DFT results

clean TiN(100), RuO4 adsorbed on a full inhibitor layer of butylamine (bound by BuNH2 → C4H10N* + ½ H2; 5.6 per nm²), less one molecule per cell,, 1.78 nm² supercell, gas pressure 10 Pa
functional: transition-state theory on optB88-vdW//r²SCAN+rVV10
remark: not checked against measurements; the adsorbed precursor has a lower state, perhaps behind a barrier; with estimated vibrations
lg θ<sub>eq</sub> for molecular adsorption at 250 °C, with no reactions considered: 0.0

amorphous SiO<sub>2</sub> with 4.1 OH/nm², tetrakis(dimethylamido)titanium adsorbed on a full inhibitor layer of bis(dimethylamino)dimethylsilane (bound by SiMe2(NMe2)2 + H* → SiC4H12N* + C2H7N; 2.1 per nm²), 1.45 nm² supercell, gas pressure 10 Pa
functional: transition-state theory on HSE06-D3(BJ)//r²SCAN+rVV10
remark: not checked against measurements; one patch of a glass that a learned potential made; the slab has a lower form; with estimated vibrations
lg θ<sub>eq</sub> for molecular adsorption at 250 °C, with no reactions considered: -8.4

non-crystalline Si<sub>3</sub>N<sub>4</sub> with 4.3 surface NH<sub>2</sub> and 4.3 surface NH per square nanometer, tricarbonyl(trimethylenemethane)ruthenium adsorbed on a full inhibitor layer of benzotriazole (bound by benzotriazole + NH2* → C6H4N3* + NH3; 3.4 per nm²), less one molecule per cell,, 1.16 nm² supercell, gas pressure 10 Pa
functional: transition-state theory on ωB97M-V//r²SCAN+rVV10
remark: not checked against measurements; one patch of a glass that a learned potential made; the slab has a lower form; with estimated vibrations
lg θ<sub>eq</sub> for molecular adsorption at 250 °C, with no reactions considered: -6.6

bare Ru(0001) slab, bis(ethylcyclopentadienyl)ruthenium adsorbed on a full inhibitor layer of acetic acid (bound by AcOH → C2H3O2* + ½ H2; 7.6 per nm²), 1.57 nm² supercell, gas pressure 10 Pa
functional: transition-state theory on r²SCAN+rVV10
remark: not checked against measurements; with estimated vibrations
lg θ<sub>eq</sub> for molecular adsorption at 250 °C, with no reactions considered: -10.1